Computed values

At the GW (G0W0@PBEsol) level, YIn₂AlN₄ (space group P2/m) shows a theoretical direct band gap of 1.553 eV.

Measurements on unstrained SiC (cubic, F-43m) find a smallest direct gap of 6.0 eV (300 K). According to r2SCAN, 51R-SiC (+1.5% strain applied along the [0001] axis) has a theoretical direct band gap of 3.502 eV.